Formula, Space group, Theory, Result, expt.
LaSI, Pbca, r²SCAN+rVV10, density ρ 5.19 g/cm3; energy relative to competing phases -17 meV/atom; cohesive energy 5.14 eV per atom, "density = 5.18 g/cm³ (orthorhombic, X-ray density)"
BaSn₅, P6/mmm, r2SCAN, density ρ 6.65 g/cm3; energy relative to competing phases 69 meV/atom; cohesive energy 3.34 eV per atom; density of states at the Fermi energy 0.48 per eV per atom, -
ordered Cs₂Te₀.₅S₂.₅, Pmn2₁, HSE06, calculated direct gap E_g^dir 2.14 eV; calculated E_g^SOC 2.09 eV, -
Nb₂W₃C₃N₂, Amm2, LDA, TDDFT absorption depth at 30.4 nm 7.5 nm; TDDFT absorption depth at 58.4 nm 5.2 nm; TDDFT reflectance at 30.4 nm 3.47 %; TDDFT reflectance at 58.4 nm 32.2 %, -